DFT results

* 4H-ZnS, initial space group P63mc, form 2: MACE-MPA-0+D3(BJ) (machine-learned potential) total energy with respect to the P63mc structure (form 1) 2.95 meV atom⁻¹
* HgS (space group P63mc), started as P63mc (form 2): r2SCAN+D3(BJ) total energy with respect to the P63mc structure (form 1) 0.21 meV atom⁻¹
* 6H-SiC (space group P6₃mc, hexagonal), initial space group P63mc, form 2: PET-MAD-S 1.6 (machine-learned potential) total energy with respect to the P63mc structure (form 1) -1.04 meV atom⁻¹
* ZrC (space group P6₃mc, hexagonal), initial space group P63mc, form 2: PBE (remark: doubtful: it includes the strain energy of another functional's geometry) total energy with respect to the P63mc structure (form 1) 8.71 meV atom⁻¹